Compound	Symmetry	Case	Method	Remark	Result
delta-Pd2Al3	P-3m1	Zr substituting for Al (6-fold site), 3.7% Zr	PBEsol	-	density of states within about 0.4 eV of the Fermi energy 0.249 states/eV per atom
Ti3Ru	P4/mmm, tetragonal	Ta replacing Ti (14-fold site), 1 in 24	LDA	-	density of states within about 0.4 eV of the Fermi energy 1.168 states/eV per atom
Ba2Pt5Au5	Pmmm, orthorhombic	Sr replacing Ba (next to 6 Au and 12 Pt), 1 in 4	AM05	doubtful: it includes the strain energy of another functional's geometry	ΔE_sub -0.08 eV
In2Ga3P4As	Cm	neutral In vacancy (next to 3 As and 1 P), 30-atom cell, from the pure elements	r2SCAN	-	formation energy 2.83 eV
CsK2OsO4(100)	I-4m2, tetragonal	12.8 Å film	r2SCAN	-	E_vac − E_CBM 3.00 eV
Ti4WAl2C3	R3m, rhombohedral	neutral W vacancy, 40-atom cell, from the pure elements	HSE06	doubtful: it includes the strain energy of another functional's geometry	formation energy 2.85 eV
LiBC4N4	P-43m	-	HSE06	-	calculated max. energy gap near EF 8.095 eV; calculated electronic gap between occupied and empty levels 8.095 eV
V6IrAu	Pm-3	neutral Au vacancy, 32-atom cell, from the pure elements	r2SCAN	-	formation energy 3.68 eV
Ba3Au2Zn2As4	P-3m1, trigonal	Mg replacing Au, 1 in 6	r2SCAN	-	calculated electronic gap between occupied and empty levels 0.000 eV
Hf3PTe3(010)	P2_1/m, monoclinic	3.8 Å film	r2SCAN	-	mean nearest-neighbour (NN) spacing 2.613 Å; distance between the top and bottom atomic planes of the slab 4.011 Å; minimum interatomic distance 2.513 Å
Hf4NbS10	C2/m, monoclinic	Sb replacing S (site 3 of 5), 1 in 30	MS-B86bl	doubtful: the cells may differ in a second way, such as a distortion that only some of them made, so their differences needn't come from the stated change	density of states within about 0.4 eV of the Fermi energy 0.173 states/eV per atom
A15 Mo3Al	-	Ru replacing Mo, 1 in 24	mBEEF	doubtful: it includes the strain energy of another functional's geometry	ΔE_sub 0.01 eV
RhCoNiAl	I-4m2, tetragonal	neutral Ni antisite on the Al site, 32-atom cell	r2SCAN+rVV10	-	density of states within about 0.4 eV of the Fermi energy 0.774 states/eV per atom; spin polarization near the Fermi level -59.78 %; maximum site-projected spin moment 1.910 μ_B
In5N3P2(11-20)	R3m, rhombohedral	7.5 Å film	PBEsol	-	E_vac − E_VBM 5.23 eV
Ti6CON	P42nm	-	HSE12s	-	volume 12.2 Å³/atom
Ni5Cu2Au2	Immm, orthorhombic	-	r2SCAN	doubtful: it includes the strain energy of another functional's geometry	formation energy from the elements 0.08 eV per atom